{"compound": "Ag3In3BiSb", "space_group": "Pm", "method": "r²SCAN", "mean distance from the Bi site to its 10 nearest neighbours [Å]": 3.394}